Task: estimate the B2GP-PLYP-D3(BJ)//ωB97X-D3(BJ) result for gaseous Mo(PH3) (name: (phosphine)molybdenum) (remark: not checked against measurements; a species has a lower, rearranged form; the ion is at best metastable).
Answer: adiabatic electron affinity 0.28 eV